DD-PBE0 on HSE06 geometries run on rutile TiO2 (space group P4_2/mnm, tetragonal), substitutional Mo impurity at the Ti site (MoTi), charge +1, spin 1/2, about Cs symmetry, nucleus: Mo with 6 O at 1.79 to 2.09 Å, part of the defect and with the most spin (remark: transition-metal guests' couplings missed their lab check; its structure isn't quite that of the measured centre; the orbital term is left out, and may be large) finished: ⁹⁵Mo Fermi-contact hyperfine constant = 65.9 MHz, molybdenum-95 axial hyperfine coupling b (A∥ = a + 2b) = 32.4 MHz